formula; space group; theory; high-frequency dielectric constant; ionic permittivity; n; birefringence Δn; normal-incidence reflectivity from ε∞; electronic polarisability [Å³ per formula unit]
Sr4BiNTe; I4mm; r2SCAN and r2SCAN+rVV10; 7.22; 10.3; 2.69; 0.110; 0.209; 35.4